Simulation summary

We ran HSE06 on r2SCAN geometries on an O atom (bonded to 3 In; 3.00 Å from the defect) (the higher in coupling of 2 such) at interstitial H (charge -1; as H on metal; nearest metals In at 1.8 Å, Ga at 2.7 Å, In at 2.9 Å, Ga at 3.3 Å and Ga at 3.7 Å) in In-Ga-Zn oxide (amorphous, 2:2:1 metal atomic ratio) (remark: such values missed their lab check; a learned potential made the glass; usually not the lowest form at this charge; includes a lasting rearrangement of the glass) and found that its nuclear quadrupole coupling constant C_Q of ¹⁷O is 6.07 MHz.
When the gas-phase ion-pair formation e⁻ + CH2(SiMe3)2 → (CH3)3SiCH2Si(CH2)(CH3)2⁺ (rearranged) + H⁻ + e⁻ (parent molecule: bis(trimethylsilyl)methane) is calculated with r2SCAN-D4//ωB97X-D3(BJ) (remark: not checked against measurements), the thermochemical threshold Eth(0 K) is 9.33 eV.
When the gas-phase reaction Zr(CH3)2Cp2 → Zr(CH3)2Cp + Cp is calculated with a collision-limit estimate on r2SCAN-D4//PBE0-D3(BJ) with Lindemann falloff (remark: not checked against measurements), the log10 of an upper bound on the rate constant in s⁻¹ at 300 °C, in 100 Pa of N2 is -14.9.
We ran ωB97X-D3(BJ) on gaseous WHF3⁺ (doublet, cation of: trifluorohydridotungsten) and found that its distance between the tungsten and hydrogen atoms is 1.666 angstrom, its minimum W–F distance between central atom and ligand is 1.783 angstrom, its largest W–F separation between centre and ligand is 1.804 angstrom, its minimum bond angle θ(F–W–F) is 109 deg, its largest F–W–F bond angle is 134 deg and its minimum bond angle θ(F–W–H) is 98 deg.
We ran B2GP-PLYP-D3(BJ)//ωB97X-D3(BJ) on the gas-phase dissociative ionization e⁻ + ZrCpMe3 → ZrMe3⁺ + Cp + 2 e⁻ (remark: not checked against measurements) and found that its thermochemical threshold Eth(0 K) is 10.92 eV.
We ran r2SCAN+rVV10 on ZnMe2 adsorbed on Si(100)-(2×1), with one OH and one H on each dimer, and every OH on the same side of the row (coverage 0.85 per nm², intact) (remark: not checked against measurements) and found that its adsorption energy, negative when adsorption is favourable is -0.56 eV.
We ran CCSD(T)//ωB97X-D3(BJ) on the gas-phase ion-pair formation e⁻ + CF2=CFCH=CH2 → CF2CFCHCH⁺ (rearranged) + H⁻ + e⁻ (parent molecule: 1,1,2-trifluoro-1,3-butadiene) (remark: not checked against measurements) and found that its thermochemical threshold Eth(0 K) is 11.39 eV.
When an O atom (neighbours Ga at 1.87 Å (which has 4 O), In at 2.11 Å (3 O), In at 2.17 Å (5 O); 3.24 Å from the defect) at an O vacancy (charge +1; the missing O was bonded to 1 In and 2 Ga; nearest metals In at 1.6 Å, Ga at 2.6 Å, Ga at 3.1 Å, Zn at 3.3 Å and Ga at 3.4 Å) in amorphous In-Ga-Zn oxide (In:Ga:Zn = 1:4:1) is calculated with HSE06 on r2SCAN geometries (remark: a learned potential made the glass; this form is never the stable one in HSE06), the s-orbital spin population in the atom's PAW sphere is 0.007 electrons and the atomic p spin population (PAW sphere) is 0.041 electrons.